Computed values

4H-SiC(11-20)/SiO2 interface structure, C atom (bonded to 4 Si at 1.83 to 2.10 Å; 1.3 Å from the defect's centre; 0.7 Å into the 4H-SiC from the interface) at an O vacancy (charge 0; 0.6 Å into the amorphous SiO2 from the interface) in a stack by HSE06 (remark: one small model of the interface) -> IAO partial charge on C in the ground state -1.06 e